Computed values

Q: What does r²SCAN give for a neutral Te-on-Sb antisite (site 2 of 3) in ScSb3Se2Te4 [Cm] (30-atom cell) (remark: doubtful: the moment doesn't fit the electron count, so bands are partly filled on this k-mesh)?
A: The net μ_spin per cell is 0.778 μB and the max. atomic spin moment ms is 0.128 μB.

Q: What does optB88-vdW give for a sheet of Sb2S3 [R-3m] (2 layers)?
A: The electron effective mass m* is 0.15 mₑ.

Task: estimate the PBEsol result for a neutral N interstitial in spinel Sn3N4 [Fd-3m] (28-atom cell).
Answer: maximum atomic displacement in the host lattice 0.678 angstrom

Q: What does RPBE give for a thin film exposing the (100) face of titanium niobium oxide (TiNbO4) (about 10 Å thick ({110} on the underlying tetragonal axes), with Se for the outermost O)?
A: The magnetic moment is 0.07 μB/atom.